Simulation summary

We ran r2SCAN meta-GGA on orthorhombic K<sub>3</sub>RbF<sub>4</sub> (Cmmm) and found that its lowest optical phonon at the zone centre (negative if imaginary) is 72.27 cm⁻¹, its mean electronic relative permittivity is 1.965 and its long-wavelength refractive index (mean over directions) is 1.402.
When rhombohedral PdPt<sub>2</sub>Sb<sub>2</sub> (R-3m) (+2% uniaxial strain along [1-100], other dimensions held) is calculated with PET-OMat-S (machine-learned potential), the lowest optical phonon at the zone centre (negative if imaginary) is 49.47 cm⁻¹.
When cubic HgBe<sub>3</sub>Se<sub>4</sub> (P-43m) is calculated with DFT (PBEsol), the lowest optical phonon at the zone centre (negative if imaginary) is 61.19 cm⁻¹.
We ran vdW-DF-cx on trigonal Tl<sub>2</sub>Se (P-3m1) (on the lattice of In2Se) and found that its lowest optical phonon at the zone centre (negative if imaginary) is 72.66 cm⁻¹.
We ran rVV10 on FeSi-type RuSi (P213) (-1.5% uniaxial strain along [001]) and found that its lowest optical phonon at the zone centre (negative if imaginary) is 155.5 cm⁻¹.
When Ca2PdCuN2 (Pmmm) is calculated with DFT (PBEsol) (remark: doubtful: it relaxed to a cell whose proportions differ from the given one's by over 8%), the lowest optical phonon at the zone centre (negative if imaginary) is 87.78 cm⁻¹, the electron-phonon coupling constant λ is 0.073 and the electrons' mean free path at 300 K is 28.51 nm.
We ran WC on orthorhombic TaPt<sub>2</sub> (Immm) and found that its lowest optical phonon at the zone centre (negative if imaginary) is 111.1 cm⁻¹.
We ran r2SCAN meta-GGA on tetragonal Mn<sub>4</sub>Fe<sub>3</sub>Ni (P4/mmm) (remark: doubtful: the cells may be in different spin or electronic states, so their differences needn't come from the stated change) and found that its lowest optical phonon at the zone centre (negative if imaginary) is 114.3 cm⁻¹.